Calculated properties

Formula	Case	Theory	Remark	Result
(101)-oriented alpha-cristobalite SiO₂ with a silanol number of 4.9 OH/nm2 (all single silanols)	reaction Ga-O-H* + Ti(OMe)4 → Ga-O-Ti(OMe)3* + MeOH (next cycle's ligand exchange; following O-H* + GaMe3 → O-GaMe2* + CH4 and then O-GaMe2* + H2O → O-GaMe(OH)* + CH4 and then O-GaMe(OH)* + H2O → O-Ga(OH)2* + CH4; the grafted Ga is bonded to one O and one OH of the surface), lateral cell size 1.63 nm²	r2SCAN+rVV10	the reference surface relaxed to a lower form; the starting fragment isn't quite the equation's	highest occupied level of the slab relative to the vacuum level before the reaction -7.74 eV; lowest unoccupied orbital energy of the unreacted slab on the vacuum scale -1.66 eV; change in the supercell dipole moment along the outward surface normal from the pre-reaction surface to the TS 0.06 e Å
a-Si₃N₄ with 4.3 NH₂/nm² and 4.3 NH/nm²	etch step (*N)Si(OH)3 + H2O(g) → *NH + Si(OH)4(g) (H2O breaking the last Si-N back bond, with a neighbouring group of the surface as the proton's relay; once the site has reacted with 2 H2O), initial coordination shell of the reacting Si: 3 O at 1.63, 1.64 and 1.64 Å plus 1 N at 1.71 Å, scissile bond 1.71 Å, supercell area 1.16 nm²	r2SCAN+rVV10	one patch of a glass that a learned potential made; one site of one small amorphous model; the surface is metastable, as it has a lower form	highest occupied level of the slab relative to the vacuum level before reaction -5.04 eV; slab conduction band minimum (CBM) including surface states, relative to vacuum, before reaction -1.06 eV